{"formula": "amorphous InGaZnO4 of low density (5.53 g/cm³)", "case": "Ga atom (bonded to 4 O; 3.98 Å from the defect) at an O vacancy holding one H (charge -1; as H on metal; the missing O was bonded to 1 Ga and 3 Zn; nearest metals Zn at 2.0 Å, Ga at 2.2 Å, Zn at 2.5 Å, Zn at 2.5 Å and Zn at 2.7 Å)", "xc": "LAK on r²SCAN geometries", "remark": "such values missed their lab check; a learned potential made the glass; it may ionize in a larger cell; metals trap two of the electrons, and in HSE06 such forms are almost never as stable as charge +1", "⁷¹Ga quadrupolar coupling constant C_Q [MHz]": 24.4}
{"formula": "Sb at the fcc Cu Σ5 (310)[001] symmetric tilt GB", "case": "one segregated atom for every 0.81 nm² of boundary", "xc": "PBEsol", "remark": "the same calculation in r2SCAN missed its lab check", "solute segregation energy to the lowest-energy site from a substitutional site in bulk Cu (negative if bound) [eV]": -1.03}
{"formula": "gas-phase DEA channel Bi(SiH3)2 + e⁻ → Bi(SiH3)⁻ + SiH3", "xc": "B2GP-PLYP-D3(BJ)//ωB97X-D3(BJ)", "remark": "not checked against measurements", "thermodynamic threshold energy at 0 K [eV]": 0.48}
{"formula": "a-SiO2 with a Si-CH3 coverage of 4.1 nm⁻²", "case": "reaction SiMe3(NMe2) → SiMe3* + NMe2* (opening one of the surface's Si-O bonds; SiMe3(NMe2) = (dimethylamino)trimethylsilane), supercell area of 1.45 nm²", "xc": "ωB97M-V//r²SCAN+rVV10 with a CCSD(T) cluster correction", "remark": "not checked against measurements; may include the release of crowding strain; one patch of a glass that a learned potential made; the slab may have a lower form", "ΔE_rxn (separated reactants → adsorbed products) [eV]": 0.78}
{"formula": "4H-silicon carbide", "sg": "P63mc, no. 186", "case": "F_{C}-P_{Si}, most stable geometry for each charge state", "xc": "DD-r²SCAN", "remark": "not checked against measurements", "(+1/+2) double donor level above the valence band [eV]": 2.09, "pressure coefficient of ε(+2/+1) − EV [meV/GPa]": 11, "pressure coefficient of the (+2/+1) transition level relative to the conduction band, as depth below the CBM [meV/GPa]": -8}
{"formula": "gas-phase DI channel e⁻ + ZnF(OH) → 2e⁻ + Zn(OH)⁺ + F", "xc": "r²SCAN-D4//ωB97X-D3(BJ)", "remark": "not checked against measurements", "thermodynamic threshold energy at 0 K [eV]": 14.07}
{"formula": "clean C54-TiSi2(001) surface", "case": "reaction MoO2Cl2 → MoO2Cl* + Cl* at a full inhibitor layer of butanal (bound by butanal → C4H7O* + H*; 3.8 per nm²), less one molecule per cell,, supercell area of 1.57 nm²", "xc": "rev-vdW-DF2//r²SCAN+rVV10", "remark": "not checked against measurements; other bonds change too; the inhibitors move aside, over an unknown barrier; the slab has a lower form", "ΔE_rxn (separated reactants → adsorbed products) [eV]": -3.61}
{"formula": "gas-phase reaction SiH3(NC4H8) → SiH2 + pyrrolidine", "case": "NC4H8: pyrrolidino", "xc": "PBE0-D3(BJ)", "remark": "not checked against measurements", "ΔH_rxn at 298 K [kJ mol⁻¹]": 286.2, "entropy of reaction, ΔS_rxn (T = 298 K, P = 1 bar) [J/(mol K)]": 154}
{"formula": "atomic F adlayer on N-terminated ε-TaN(10-11)", "case": "A = 1.12 nm²", "xc": "optB88-vdW//rev-vdW-DF2", "remark": "not checked against measurements; the surface itself rearranges; may be far too high, as forms that rebuild the surface were set aside", "adlayer formation energy per adsorbate at 17.9/nm², with gas-phase F2 as the reference state [eV]": -3.93}
{"formula": "silicon-I", "case": "Mo_{Si}, spin-polarized, total moment 2 μB at charge state 0 and 1 μB at charge state -1", "xc": "r²SCAN", "remark": "one charge would lose its carrier to a band; this method missed its lab check", "acceptor ionization energy (-1/0) [eV]": 0.83, "(-1/0) acceptor level below the conduction band [eV]": -0.06, "observed": "Si (Fd-3m): defect level above the valence band 0.3 eV (for Mo, acceptor)"}
{"formula": "argutite (germanium dioxide)", "case": "v_{Ge}, charge -3, spin 1/2, about C1 symmetry, nucleus: O with 2 Ge at 1.77 Å, 2.78 Å from the atom with the most spin", "xc": "HSE06", "oxygen-17 hyperfine interaction tensor eigenvalue closest to zero [MHz]": -3.23, "oxygen-17 hyperfine interaction tensor eigenvalue with the middle absolute value [MHz]": -3.33, "oxygen-17 hyperfine interaction tensor eigenvalue farthest from zero [MHz]": -12.0, "core-polarization contribution to the ¹⁷O isotropic hyperfine coupling constant [MHz]": 2.11}
{"formula": "cubic HfO2 (111) slab model (space group P-43m, 4 cation layers, no substrate)", "case": "symmetry-restricted, without adsorbates", "xc": "r²SCAN+rVV10", "remark": "not checked against measurements; keeps its phase only while its symmetry is held", "surface formation energy (mean of both faces) [J m⁻²]": 1.48, "energy above the bulk monoclinic (P21/c) polymorph [meV per cation]": 665.3, "excess energy over the most stable geometry identified for the same slab [meV per cation]": 7, "magnitude of the vacuum potential step across the slab [eV]": 0.05}